compound	space group	functional	result
C12H8BrClN2O4	P-1	r2SCAN+rVV10	nearest-neighbour bond length d(H–O) 1.03 Å; nearest-neighbour bond length d(C–H) 1.08 Å; nearest-neighbour bond length d(C–O) 1.22 Å; nearest-neighbour bond length d(O–N) 1.22 Å; nearest-neighbour bond length d(C–N) 1.32 Å; first-neighbor distance r(C–C) 1.38 Å
Pt2AgAu9	P4/mmm	r2SCAN meta-GGA	ρλ along the worst axis 12.2 ×10⁻¹⁶ Ω m²
Cd(IO3)2	P212121	r2SCAN+rVV10	nearest-neighbour bond length d(I–O) 1.82 Å; nearest-neighbour bond length d(Cd–O) 2.27 Å
V4O7F5	P1	r2SCAN+U	effective mass of holes in the [1−10] direction 2.4 m_0
YbCO3	Pmmn	r2SCAN meta-GGA	nearest-neighbour bond length d(C–O) 1.28 Å; nearest-neighbour bond length d(Yb–O) 2.45 Å
TiV6Al2	C2/m	r2SCAN meta-GGA	average Ti Bader charge 0.91 e; average V Bader charge -0.01 e; average Al Bader charge -0.42 e
YSc2In3	P4/mmm	r2SCAN meta-GGA	average Y Bader charge 1.34 e; average Sc Bader charge 1.33 e; average In Bader charge -1.33 e
V2Te3	R-3c	r2SCAN meta-GGA	average V Bader charge 1.12 e; average Te Bader charge -0.75 e
C11H14N4O5	P-1	HSE06 hybrid DFT	theoretical band-gap energy 4.33 eV
NaZn13-type LaCu13	-	r2SCAN meta-GGA	mean Bader atomic volume of lanthanum 21.7 Å³; mean Bader atomic volume of copper 12.9 Å³
DyAgPb	P63mc	r2SCAN meta-GGA	density of states at the Fermi energy 0.13 per eV per atom
Mn3NiPt12	P4/mmm	r2SCAN meta-GGA	electronic density of states N(EF) with SO coupling 0.88 per eV per atom; cohesive energy including spin-orbit coupling 5.13 eV atom⁻¹
SrLu2O4	Fd-3m	r2SCAN meta-GGA	incompressibility 125 GPa
La6IrCl11	C2/m	r2SCAN+rVV10 shifted to the HSE06 gap	theoretical onset energy in excess of the band gap Eg 0.17 eV; direct optical absorption onset E_onset at 10 μm⁻¹ 1.57 eV; α at 589 nm (direct transitions only) 13 per μm; η_max of an ideal 0.5 μm thick solar cell (direct transitions only) 28.1 %
Sr2Ga2Ge	C2/m	r2SCAN meta-GGA	optical absorption per unit volume of a small spherical particle in water between 400 and 700 nm 17 μm²/μm³; optical absorption per unit volume of a small spherical particle in water between 700 and 1350 nm 6.3 μm²/μm³
Na6O(SeO4)2	Fm-3m	r2SCAN meta-GGA	volume 14.2 Å3/atom